Calculated properties

Task: estimate the r2SCAN+rVV10 result for a Cr5B3 (112) (I4/mcm)/Sb2Te3 (0001) (R-3m) stack.
Answer: smallest cross-interface atomic separation 2.51 Å and interfacial dipole 0.412 eV

Task: estimate the r2SCAN+rVV10 result for a Li (111) (Im-3m)/Ga2O3 (0001) (R-3c) stack.
Answer: smallest cross-interface atomic separation 1.93 Å and interfacial dipole -0.712 eV